Computed values

Os$_2$B$_3$ in P6$_3$/mmc, no. 194, (10$\bar{1}$0) facet, 5.1 Å thick film | BEEF-vdW | surface energy 2.7 J/m2
Rh$_2$Co$_3$ in R$\bar{3}$m, no. 166, (10$\bar{1}$1) facet, 4.5 Å thick film | SevenNet-0 (machine-learned potential) | surface energy 2.0 J/m2
LaAuZn$_2$ in Cmcm, no. 63, (001) facet, 10.1 Å thick film | HSE06 (remark: doubtful: it includes the strain energy of another functional's geometry) | surface energy 1.0 J/m2
LaCoSb$_2$ in P4/nmm, no. 129, (100) facet, 6.5 Å thick film | r2SCAN | surface energy 0.9 J/m2
Au$_5$CuSn$_6$ in P$\bar{3}$1m, no. 162, (11$\bar{2}$0) facet, 7.4 Å thick film | r2SCAN | surface energy 0.7 J/m2
Ti$_2$NbSi$_6$ in C222, no. 21, (001) facet, 19.7 Å thick film | rev-vdW-DF2 (remark: doubtful: it includes the strain energy of another functional's geometry) | surface energy 2.2 J/m2
Ti$_2$InAl in P4/mmm, no. 123, (110) facet, 4.1 Å thick film | WC (remark: doubtful: it includes the strain energy of another functional's geometry) | surface energy 1.6 J/m2
WRh$_3$ in I4/mmm, no. 139, (100) facet, 5.7 Å thick film | r2SCAN | surface energy 3.0 J/m2
RaCd$_2$Sb$_2$ in P$\bar{3}$m1, no. 164, (10$\bar{1}$1) facet, 11.1 Å thick film | HISS+SOC (remark: doubtful: it includes the strain energy of another functional's geometry) | surface energy 0.3 J/m2
MnBiSe$_2$Br in Pnma, no. 62, (001) facet, 12.7 Å thick film | r²SCAN+rVV10 (remark: not the ground state; doubtful: it includes the strain energy of another functional's geometry) | surface energy 0.5 J/m2
YTaN$_2$O in Pmc2$_1$, no. 26, (110) facet, 9.4 Å thick film | r2SCAN | surface energy 1.5 J/m2
L12 PtNi3 in Pm-3m, (311) surface, 4.3 Å film | r2SCAN | surface energy 2.3 J/m2
PtGe$_2$ in Fm$\bar{3}$m, no. 225, (111) facet, 10.4 Å thick film | TM (remark: doubtful: it includes the strain energy of another functional's geometry) | surface energy 0.8 J/m2
BaAgSbSe$_3$ in P2$_1$/m, no. 11, (010) facet, 8.5 Å thick film | HISS+SOC (remark: doubtful: it includes the strain energy of another functional's geometry) | surface energy 0.3 J/m2
Rb$_2$H$_2$Te in C2/c, no. 15, (010) facet, 11.8 Å thick film | SCAN+rVV10 (remark: doubtful: it includes the strain energy of another functional's geometry) | surface energy 0.2 J/m2
HfTa$_2$NbC$_4$ in R3m, no. 160, (11$\bar{2}$0) facet, 7.9 Å thick film | r2SCAN | surface energy 3.5 J/m2
LaPtBi in P63mc, (11-20) surface, 9.4 Å film | PBEsol | surface energy 1.0 J/m2
RuCo$_3$ in P$\bar{6}$m2, no. 187, (11$\bar{2}$0) facet, 6.4 Å thick film | PBEsol | surface energy 3.0 J/m2
Sr$_2$Cu$_2$CoO$_2$S$_2$ in I4/mmm, no. 139, (100) facet, 3.8 Å thick film | r2SCAN | surface energy 0.7 J/m2
half-Heusler NbCoGe, (110) facet, 10.0 Å thick film | r²SCAN+rVV10 (remark: doubtful: it includes the strain energy of another functional's geometry) | surface energy 2.9 J/m2
Pt$_2$Ni in I4$_1$/amd, no. 141, (001) facet, 22.8 Å thick film | r²SCAN+rVV10 | surface energy 2.8 J/m2
La$_4$RuAu in C2/c, no. 15, (001) facet, 12.2 Å thick film | r2SCAN | surface energy 0.9 J/m2
CaPtSi in P2$_1$3, no. 198, (001) facet, 12.6 Å thick film | HSEsol (remark: doubtful: it includes the strain energy of another functional's geometry) | surface energy 1.5 J/m2
SrCaPtAl in R3m, no. 160, (11$\bar{2}$0) facet, 12.9 Å thick film | r2SCAN | surface energy 0.8 J/m2
CoAs$_2$O$_6$ in P$\bar{3}$1m, no. 162, (10$\bar{1}$1) facet, 9.1 Å thick film | SevenNet-l3i5 (machine-learned potential) (remark: not the ground state) | surface energy 0.7 J/m2
ScTaCo$_2$Bi$_2$ in Pmn2$_1$, no. 31, (010) facet, 8.6 Å thick film | HSE06 | surface energy 1.8 J/m2
La$_2$HfZrPt$_2$ in Ibam, no. 72, (001) facet, 4.7 Å thick film | PBEsol | surface energy 1.2 J/m2
InAs in P42/mnm, (001) surface, 10.8 Å film | r2SCAN | surface energy 0.5 J/m2; vs expt.: InAs (F-43m): surface energy 0.43 J/m² (single crystal, (110) face, indentation)
IrAuSn$_4$ in P4/mmm, no. 123, (101) facet, 15.0 Å thick film | PET-OMat-S (machine-learned potential) | surface energy 0.4 J/m2
PtPd8 in I4/mmm, (001) surface, 7.8 Å film | PBEsol | surface energy 2.0 J/m2
YNi2Zn4 in P42/mnm, (001) surface, 10.1 Å film | optPBE-vdW (remark: doubtful: it includes the strain energy of another functional's geometry) | surface energy 1.4 J/m2
BaAl$_2$Si$_2$ in I4/mmm, no. 139, (101) facet, 12.0 Å thick film | SOGGA | surface energy 0.9 J/m2